Computed values

Sr₃Sc₂O₆ [I4/mmm], (001) plane strained biaxially by -2.4% / vdW-DF3-opt1 / V/N: 14.3 A^3/atom
TaV₂MoP₄ [Pmm2] / HSE06 / density of states within about 0.2 eV of the Fermi energy: 0.349 states/eV per atom
MoSSe [Cm], (100) plane strained biaxially by +2.25% / r2SCAN+D3(BJ) / lowest ω_opt(Γ) (< 0 if imaginary): 118.9 cm^-1
Co₃PdC [Pm3̄m] / HSE06 / lowest ω_opt(Γ) (< 0 if imaginary): 160.7 cm^-1
ordered LaSn₀.₂₅Ge₀.₇₅ [Cm], -3% biaxial strain in (010), no Poisson relaxation / PBEsol / density of states within about 0.2 eV of the Fermi energy: 0.908 states/eV per atom / energy relative to the unstrained structure: 27.52 meV/atom / average in-plane stress (σxx + σyy)/2 (tensile > 0): -5.667 GPa
Sc2IrNi3 [R-3m] / SevenNet-0 (machine-learned potential) / V/N: 14.5 A^3/atom
WAl3 [P4/mmm] / HSE06 (remark: doubtful) / density of states within about 0.2 eV of the Fermi energy: 0.324 states/eV per atom / average electron speed at the Fermi level: 7.082 10⁵ m/s
Ti₃GeN₄O₂ [P1] / HSE06 / bulk modulus B0: 104 GPa
CsKNaSb [P3̄m1] / PBEsol / V/N: 40.2 A^3/atom
LaAlSb₂S₆ [R3m] / r2SCAN+D3(BJ) / V/N: 23.9 A^3/atom
Au2AgZn [P4/mmm], at 6 GPa / r2SCAN / V/N: 15.8 A^3/atom
AuCuF6 [R-3] / PBEsol / ΔHf: -1.17 eV per atom